formula  symmetry  functional  rigidity modulus [GPa]  E-modulus [GPa]
Cu₆MgO₈  Fm-3m  DFT-r2SCAN  40  109